Formula & System & Method & Remark & Bader charge of Si [e] & Bader volume of Si [Å³] & Magnetic moment of Si [μB] & Distance from Si to its nearest atom [Å] \\
\hline
amorphous Ta2N with one Ta atom replaced by Si & site average & r2SCAN & a learned potential made the glass & 0.79 & 11.9 & 0.0 & 1.83 \\